Computed values

With PBEsol on HSE06 geometries, we obtain for an O vacancy with 2 N in place of 2 O beside it (charge +5; spin moment 1 μB; 0.9 Å into the amorphous Al2O3 from the interface; nearest its centre are N at 0.3 Å, N at 1.1 Å and Zn at 2.2 Å) in a stack of amorphous InGaZn₄O₇ capped with amorphous Al₂O₃ (remark: atoms' shifts narrowly missed their lab check; one small model of the interface; includes a wider rearrangement of the stack; atoms move off their sites) an initial-state shift in the 2p binding energy of one zinc atom caused by the defect centered 2.2 Å away of 1.65 eV, an initial-state shift in the 1s binding energy of one oxygen atom caused by the defect centered 2.8 Å away of 1.63 eV, an initial-state shift in the 2p binding energy of one aluminum atom caused by the defect centered 2.9 Å away of 1.94 eV, an initial-state shift in the 1s binding energy of one oxygen atom caused by the defect centered 2.9 Å away of 0.99 eV, a defect-induced ΔEB(Al 2p) (initial state, one atom 3.0 Å from the defect center, lower of 2 distinct values there) of 1.03 eV and a defect-induced chemical shift of the aluminum 2p binding energy (initial state, one atom, higher-valued of 2 environments at 3.0 Å from the defect centre) of 1.98 eV.
Calculations on an O vacancy with added 2 H (charge +4; 0.5 Å into the amorphous InGaZn4O7 from the interface; nearest its centre are H at 0.6 Å, O at 1.0 Å and H at 1.5 Å) in a stack of amorphous InGaZn₄O₇ capped with amorphous HfO₂ with PBEsol on HSE06 geometries (remark: atoms' shifts narrowly missed their lab check; one small model of the interface; includes a wider rearrangement of the stack; an unsure alignment; atoms move off their sites; the passivant doesn't stay bonded at the defect; the defect has rebonded away from its first site) yield an initial-state shift in the 2p binding energy of one zinc atom caused by the defect centered 3.4 Å away of 0.51 eV, an initial-state shift in the 2p binding energy of one gallium atom caused by the defect centered 3.4 Å away of 0.10 eV, an initial-state shift in the 2p binding energy of one gallium atom caused by the defect centered 3.7 Å away of 0.38 eV, an initial-state shift in the 2p binding energy of one zinc atom caused by the defect centered 3.8 Å away of 0.68 eV, a defect-induced ΔEB(O 1s) (initial state, one atom 3.8 Å from the defect center, lower of 2 distinct values there) of 0.26 eV and a defect-induced chemical shift of the oxygen 1s binding energy (initial state, one atom, higher-valued of 2 environments at 3.8 Å from the defect centre) of 0.37 eV.
With PBEsol on HSE06 geometries, we obtain for an In vacancy with added 2 H (charge -1; 2.0 Å into the amorphous In3GaZn2O8 from the interface; nearest its centre are H at 1.2 Å, H at 1.3 Å and O at 1.9 Å) in a stack of amorphous Al2O3 on amorphous In3GaZn2O8 (remark: atoms' shifts narrowly missed their lab check; one small model of the interface) a defect-induced chemical shift of the zinc 2p binding energy (initial state, one atom, higher-valued of 2 environments at 3.5 Å from the defect centre) of -0.20 eV, an initial-state shift in the 1s binding energy of one oxygen atom caused by the defect centered 3.5 Å away of -0.30 eV, an initial-state shift in the 1s binding energy of one oxygen atom caused by the defect centered 3.7 Å away of -0.20 eV, an initial-state shift in the 1s binding energy of one oxygen atom caused by the defect centered 3.8 Å away of -0.17 eV, an initial-state shift in the 3d binding energy of one indium atom caused by the defect centered 3.9 Å away of -0.14 eV and an initial-state shift in the 1s binding energy of one oxygen atom caused by the defect centered 4.0 Å away of -0.29 eV.